DFT results

formula & space group & case & method & average electron effective mass [mₑ] \\
\hline
orthorhombic GeSi$_{3}$O$_{8}$ & Cmmm, #65 & uniaxial strain ∥ [010]: -0.75% & GGA-PBE & 0.40 \\